3C-SiC, Be<sub>Si</sub> defect, 3C polytype, charge 0, spin 1, about C2v symmetry, nucleus: C with 3 Si at 1.87 Å and 1 Be at 2.11 Å, with the most spin, mean of 2 alike by DD-PBE0 on HSE06 geometries => isotropic ¹³C hyperfine coupling a 25.2 MHz, axial ¹³C hyperfine coupling b (A∥ = a + 2b) 20.2 MHz, net spin on the atom (in its Voronoi cell) 0.444 electrons